[ωB97X-D3(BJ)] transition state of the gas-phase ligand metathesis of GaF₃ with BH₃ yielding GaHF₂ and BH₂F, spin multiplicity 1, reaction step 2/2: magnitude of ν_imag = 189 cm^-1, Ga···B separation in the additional bonding contact between the reactants = 2.58 angstrom, Ga-B Mayer bond order (extra bond between the reactants) = 0.17, total Hirshfeld charge of the reactant 1 fragment = -0.06 e
[ωB97X-D3(BJ)] first-order saddle point along the gas-phase oxidative-addition pathway from CuI + HCl to CuHClI, on the triplet surface: magnitude of ν_imag = 216 cm^-1, total Hirshfeld charge of the reactant 1 fragment = 0.15 e, net spin population (α − β) on the first reactant moiety = 1.61
[ωB97X-D3(BJ)] the transition state of the gas-phase oxidative addition Ir(acac)(CO)2 + SiH4 → IrH(SiH3)(acac)(CO)2, singlet path; acac: acetylacetonate: magnitude of ν_imag = 189 cm^-1, total Hirshfeld charge of the reactant 1 fragment = 0.03 e
[ωB97X-D3(BJ)] transition state of the gas-phase oxidative addition Ru(C2H5)Cp(CO) + Si2H6 → Ru(C2H5)(SiH3)2Cp(CO), reaction path with 2S+1 = 1: magnitude of ν_imag = 500 cm^-1, total Hirshfeld charge of the reactant 1 fragment = 0.08 e
[ωB97X-D3(BJ)] the transition state of the gas-phase reaction MoOF4 + Si(NH2)4 → MoO(NH2)F3 + SiF(NH2)3, singlet path; second reactant: a molecular model of an amino group; surface modeled: silicon nitride: magnitude of ν_imag = 191 cm^-1, total Hirshfeld charge of the reactant 1 fragment = -0.08 e
[ωB97X-D3(BJ)] TS of the protolysis Co(CH₂CHCH₂)(CO)₃(g) + HCl(g) → CoCl(CO)₃(g) + CH₃CHCH₂(g), reaction path with 2S+1 = 1: magnitude of ν_imag = 765 cm^-1, total Hirshfeld charge of the reactant 1 fragment = 0.05 e
[ωB97X-D3(BJ)] TS of the protolysis MoO₂Br₂(g) + HCl(g) → MoO₂BrCl(g) + HBr(g), reaction path with 2S+1 = 1: magnitude of ν_imag = 492 cm^-1, total Hirshfeld charge of the reactant 1 fragment = 0.04 e
[ωB97X-D3(BJ)] transition state of the gas-phase reaction Si(CH3)3(NHSi(CH3)3) + cyclo[OSiH2OSiH2OSiH2] → Si(CH3)3(NHSiH2OSiH2OSiH2OSi(CH3)3), singlet path; second reactant: a molecular model of a siloxane ring of three Si; surface modeled: silica: magnitude of ν_imag = 81 cm^-1, total Hirshfeld charge of the reactant 1 fragment = 0.17 e
[ωB97X-D3(BJ)] transition state of the gas-phase protolysis Ru(EtCp)(dmpd) + HI → Ru(EtCp)I + Hdmpd, singlet path, step 2 of 2; Hdmpd: 2,4-dimethyl-1,3-pentadiene, dmpd: 2,4-dimethylpentadienyl: magnitude of ν_imag = 189 cm^-1, total Hirshfeld charge of the reactant 1 fragment = 0.55 e
[ωB97X-D3(BJ)] gas-phase TS connecting the reactants MoF₆ and Si(NH₂)(OSiH₃)₃ with the products Mo(NH₂)F₅ and SiF(OSiH₃)₃, singlet path; second reactant: a molecular model of an amino group on oxide; surface modeled: silicon oxynitride: magnitude of ν_imag = 61 cm^-1, total Hirshfeld charge of the reactant 1 fragment = -0.03 e
[ωB97X-D3(BJ)] transition state of the gas-phase reaction MoOF4 + Si(NH2)(OSiH3)3 → MoO(NHSi(OSiH3)3)F3 + HF, singlet path; second reactant: a molecular model of an amino group on oxide; surface modeled: silicon oxynitride: magnitude of ν_imag = 638 cm^-1, total Hirshfeld charge of the reactant 1 fragment = -0.01 e
[ωB97X-D3(BJ)] transition state of the gas-phase oxidative addition Ru(tmm)(CO)2 + SiH2Cl2 → Ru(SiH2Cl)(tmm)Cl(CO)2, singlet path; tmm: trimethylenemethane: magnitude of ν_imag = 98 cm^-1, C···Si separation in the additional bonding contact between the reactants = 2.78 angstrom, C-Si Mayer bond order (extra bond between the reactants) = 0.18, total Hirshfeld charge of the reactant 1 fragment = 0.11 e
[ωB97X-D3(BJ)] transition state for the gas-phase abstraction reaction In(CH₃)₃ + CH₃ → In(CH₂)(CH₃)₂ + CH₄, doublet PES: magnitude of ν_imag = 1758 cm^-1, total Hirshfeld charge of the reactant 1 fragment = 0.01 e, net spin population (α − β) on the first reactant moiety = 0.48
[ωB97X-D3(BJ)] activated complex of the gas-phase reaction in which SiHCl₃ silylates HfCl₄ to yield Hf(SiCl₃)Cl₃ and HCl, reaction path with 2S+1 = 1: magnitude of ν_imag = 431 cm^-1, Hf···Cl separation in the additional bonding contact between the reactants = 2.73 angstrom, Hf-Cl Mayer bond order (extra bond between the reactants) = 0.36, total Hirshfeld charge of the reactant 1 fragment = -0.07 e
[ωB97X-D3(BJ)] the transition state of the gas-phase silylation WCl5 + SiH2Cl2 → W(SiHCl2)Cl4 + HCl, doublet path: magnitude of ν_imag = 897 cm^-1, W···H separation in the additional bonding contact between the reactants = 1.93 angstrom, W-H Mayer bond order (extra bond between the reactants) = 0.24, Cl···Si separation in the additional bonding contact between the reactants = 2.86 angstrom, Cl-Si Mayer bond order (extra bond between the reactants) = 0.14, total Hirshfeld charge of the reactant 1 fragment = 0.01 e
[ωB97X-D3(BJ)] the transition state of the gas-phase oxidative addition NiCl2 + H2O → NiH(OH)Cl2, triplet path: magnitude of ν_imag = 721 cm^-1, total Hirshfeld charge of the reactant 1 fragment = 0.03 e, net spin population (α − β) on the first reactant moiety = 2.10